Simulation summary

Tl2In3I5 [C2/m] was studied in r2SCAN+rVV10, where its shear modulus equals 6.4 GPa, its Young's modulus (Y) equals 17.2 GPa, its ν equals 0.34, its ρ equals 5.58 g/cm^3, its bulk modulus of elasticity equals 17.9 GPa and its universal anisotropy equals 11. Na4Zr2TiO4(CO3)4 [C2/c] was studied in r2SCAN meta-GGA, where its mean Bader atomic volume of sodium equals 8.5 Å3, its mean Bader atomic volume of zirconium equals 9.7 Å3, its mean Bader atomic volume of titanium equals 6.8 Å3, its mean Bader atomic volume of carbon equals 3.1 Å3 and its mean Bader atomic volume of oxygen equals 14.2 Å3. Mg2ZrTiN4 [P2/m] was studied in r2SCAN shifted to the HSE06 gap, where its calculated energy difference ΔE (absorption onset minus band gap) equals 1.07 eV, its direct absorption onset at α = 10 μm⁻¹ equals 2.89 eV, its linear absorption coefficient (direct transitions, 589 nm) equals 0.35 per μm and its ideal solar cell efficiency for a 0.5 μm thick absorber with direct absorption only equals 11.2 %. Cs2KVF6 [R-3m] was studied in r2SCAN+U, where its bulk-to-shear modulus ratio equals 2.08, its longitudinal sound velocity equals 3.95 km/s, its transverse wave speed cT equals 2.14 km/s, its Debye velocity equals 2.38 km/s, its θD equals 268 K and its minimum lattice thermal conductivity equals 0.65 W/(m·K). Within r2SCAN+rVV10 shifted to the HSE06 gap, mercury(II) orthoborate (Hg3(BO3)2) [R-3c] is found to have a direct absorption onset at α = 1 μm⁻¹ of 4.14 eV, a calculated energy difference ΔE (absorption onset minus band gap) of 0.25 eV, a direct absorption onset at α = 10 μm⁻¹ of 4.19 eV, a linear absorption coefficient (direct transitions, 589 nm) of 0.00 per μm and an ideal solar cell efficiency for a 0.5 μm thick absorber with direct absorption only of 0.0 %. SrCaAu2Ge2 [P-3m1] was studied in r2SCAN meta-GGA, where its bulk modulus of elasticity equals 53.3 GPa. Within r2SCAN meta-GGA, Mg2RhAg [P4/mmm] is found to have a compression modulus of 91 GPa. La8Ge3SbTe4 [R-3m] was studied in r2SCAN+rVV10, where its partial DOS of La 5d states at EF per eV and La atom equals 0.29, its partial DOS of La 4f states at EF per eV and La atom equals 0.033, its partial DOS of Ge 4s states at EF per eV and Ge atom equals 0.001, its partial DOS of Ge 4p states at EF per eV and Ge atom equals 0.089, its partial DOS of Sb 5s states at EF per eV and Sb atom equals 0.001 and its partial DOS of Sb 5p states at EF per eV and Sb atom equals 0.045. Within r2SCAN meta-GGA, Ba2NiRhSn4 [Amm2] is found to have a Re(ε) at 633 nm of 3.5 and an imaginary part of the relative permittivity at 633 nm of 11. LaYRh2 [Amm2] was studied in r2SCAN meta-GGA, where its optical reflectivity R at 450 nm equals 55 %, its optical reflectivity R at 550 nm equals 58 %, its optical reflectivity R at 633 nm equals 59 % and its optical reflectivity R at 650 nm equals 59 %. Within r2SCAN meta-GGA, BaLaON [R3m] is found to have an E_above_hull of 45 meV atom⁻¹, a cohesive energy per atom of 5.50 eV atom⁻¹ and a ρ of 6.37 g/cm^3. Sc2GaN [R-3m] was studied in r2SCAN meta-GGA, where its mean Bader atomic volume of scandium equals 10.5 Å3, its mean Bader atomic volume of gallium equals 26.9 Å3 and its mean Bader atomic volume of nitrogen equals 14.6 Å3.